Computed values

Within DFT-HSE06, an atomically thin sheet of Bi2Sb2SeTe5 (space group P2/m, no. 10) (thickness 1 layer) is found to have an electron affinity of 4.31 eV.
the (101) BiLaOSe2 surface (space group P4/nmm, no. 129) (7.9 Å thick) was studied in PBE+D3(BJ), where its electron affinity equals 4.18 eV.
Within DFT-PBE, the (11-20) CdSiN2 surface (space group R3m, no. 160) (7.9 Å thick) is found to have an electron affinity of 4.64 eV.
Experimentally, AlN (phase not stated) has an electron affinity of 1.9 eV (clean surface, approximate). Within PBEsol+D3(BJ), the (10-10) layered hexagonal AlN surface (14.3 Å thick) is found to have an electron affinity of 2.73 eV.
the (110) Ca3BN3 surface (space group P4/mmm, no. 123) (7.6 Å thick) was studied in DFT-PBE, where its electron affinity equals 2.06 eV.
Within SCAN, an atomically thin sheet of Mo3SeS5 (space group Cm, no. 8) (thickness 1 layer) (remark: doubtful) is found to have an electron affinity of 4.05 eV.
Within DFT (LDA), the (010) surface of SnGe2N4 (space group P21/m) (6.4 Å film) is found to have an electron affinity of 5.52 eV.
Within DFT-PBEsol, the (110) HfSi2C3 surface (space group Cmc21, no. 36) (5.0 Å thick) is found to have an electron affinity of 2.69 eV.
the (001) TiCu4S4 surface (space group I-42m, no. 121) (10.7 Å thick) was studied in DFT-PBE, where its electron affinity equals 4.66 eV.
Measurements on SnS2 (P-3m1) find an electron affinity of 4.24 eV. An atomically thin sheet of 2H-SnS2 (4L) was studied in r2SCAN+D3(BJ), where its electron affinity equals 5.14 eV.
Within r2SCAN+rVV10, the (10-10) surface of 4H-SiC (space group P63mc) (10.7 Å film, hydrogen-capped) is found to have an electron affinity of 2.27 eV.
A thin (110)-oriented layer of HgS (around 10 angstroms thick, outermost sulfur swapped out for selenium) was studied in HSE06@PBE, where its electron affinity equals 4.58 eV.